Calculated properties

DFT-LDA predicts that tetragonal SrPtGa₆ intermetallic (P4/mmm) has an enthalpy of formation of -0.54 eV per atom.
DFT (PBEsol) predicts that MnNiSi (P63/mmc) (at 6 GPa) has a length of lattice vector a of 3.876 Å, a unit cell dimension c of 4.979 Å, a density ρ of 7.268 g/cm3, an average distance from each atom to its closest neighbor of 2.321 Å, a min. Ni–1NN distance of 2.238 Å and a longest center-to-vertex distance in the Ni coordination polyhedron of 2.560 Å. Measurements on MnNiSi (hexagonal Ni2In type, P63/mmc) at ambient pressure find a = 4.04, c = 5.38 Å (1273 K).
PET-OMat-S (machine-learned potential) predicts that rhombohedral In₂Ga₃AsSb₄ (R3m) has a Voigt–Reuss–Hill shear modulus of 23.39 GPa, a Young's modulus (Voigt–Reuss–Hill average) of 59.10 GPa, a c11 of 76.60 GPa, a c12 of 26.71 GPa, a c13 of 20.54 GPa and a c33 of 86.05 GPa.
PET-MAD-S 1.6 (machine-learned potential) predicts that Al5N2PAs2 (Imm2) has a volume of 16.5 Å³ per atom.
HSE06 hybrid DFT predicts that CrNi5Cu2 (I4/mmm) (remark: doubtful: it relaxed to a cell whose proportions differ from the given one's by over 8%) has a density of states within about 0.2 eV of the Fermi energy of 0.269 states/eV per atom, a spin polarisation near the Fermi level of 18.97 % and a largest atomic spin magnetic moment of 3.426 μB.
DFT-LDA gives tetragonal nickel copper zinc selenide NiCuZn₂Se₄ (I4̄2m) a density of states within about 0.2 eV of the Fermi energy of 0.635 states/eV per atom.
DFT-LDA predicts that monoclinic lead tin selenide Pb₅SnSe₆ (C2/m) has a volume of 27.3 Å³ per atom.
DFT (PBEsol) predicts that SrCo2GeP (Fmm2) (I4mm order) has a volume of 16.6 Å³ per atom.
r²SCAN+D3(BJ) gives BS (P-3m1) a volume of 13.8 Å³ per atom.
DFT (PBEsol) gives ZrPt3 (I4/mmm) (on the lattice of ZrAl3) a density of states within about 0.2 eV of the Fermi energy of 0.508 states/eV per atom, a Fermi-surface average of vF of 4.392 10⁵ m/s, a Voigt–Reuss–Hill shear modulus of 72.62 GPa, a Young's modulus (Voigt–Reuss–Hill average) of 189.9 GPa, a c11 of 262.2 GPa and a c12 of 181.4 GPa.
r2SCAN meta-GGA gives tetragonal Nb₅W₄Co intermetallic (P4/mmm) (biaxial ε∥ = +1.5%, (100) plane) (remark: not the ground state; doubtful) a volume of 16.6 Å³ per atom.
r2SCAN meta-GGA predicts that cubic YZnAl₄ intermetallic (F4̄3m) has a density ρ of 3.828 g/cm3, an average distance from each atom to its closest neighbor of 2.874 Å, a length of lattice vector a of 7.691 Å and an avg. NN distance at the Zn site (16 neighbors) of 3.224 Å.
DFT-LDA predicts that tetragonal Mn₃FePt₂ intermetallic (P4/mmm) has a density of states within about 0.2 eV of the Fermi energy of 1.001 states/eV per atom, a spin polarisation near the Fermi level of 43.83 %, a largest atomic spin magnetic moment of 3.396 μB, a magnetocrystalline anisotropy energy (MAE, easy axis positive) of 0.285 meV per atom, a magnetocrystalline anisotropy energy density (positive for an easy axis) of 3.513 MJ/m³ and an orbital contribution to the magnetic moment of the most magnetic element of 0.052 μB.
PET-OMAD-S (machine-learned potential) gives tetragonal strontium calcium sulfide SrCaS₄ (P4/nbm) a c44 of 31.70 GPa, a Poisson's ratio νH in the Hill approximation of 0.249, a longitudinal sound velocity vl (polycrystalline) of 5.527 km/s, a vt (polycrystal) of 3.196 km/s and a ΘD (elastic) of 379.8 K.
PET-OMAD-S (machine-learned potential) gives tetragonal PdAgSn₄ intermetallic (P4/mmm) a c44 of 5.96 GPa, a Poisson's ratio νH in the Hill approximation of 0.441, a longitudinal sound velocity vl (polycrystalline) of 3.176 km/s, a vt (polycrystal) of 1.035 km/s and a ΘD (elastic) of 122.4 K.
GW (G0W0 from r²SCAN) predicts that AuCl3 (P21/c) has a calculated smallest direct gap of 3.716 eV.